DFT results

Crystal  Space group  Case  Method  Remark  Result
initially bare rutile-phase SnO₂(110) with O replaced by Br (2 Br per O) at an areal density of 1.6 O nm⁻²  -  1.29 nm² cell  r2SCAN+rVV10  from a provisional projection; sensitive to the slab's thickness  mean Br-Sn ICOHP for added bromine bonded to 1 Sn -5.20 eV; mean Br-Sn bond order (ICOBI) for added Br bonded to 1 Sn 0.78
ordered Hf₀.₅Zr₀.₅O₂  No. 7  F-on-O substitution next to an Y-on-Zr substitution, an ordered alloy, in its lowest form at each charge  r2SCAN  not checked against measurements  lowest eigenvalue of the elastic dipole tensor in charge state 0 (positive for lattice expansion) 5.3 eV; second-largest principal component of the elastic dipole tensor for charge state 0 (positive if the defect expands the lattice) 7.7 eV; largest principal value of the elastic dipole tensor in charge state 0 (positive for lattice expansion) 11.5 eV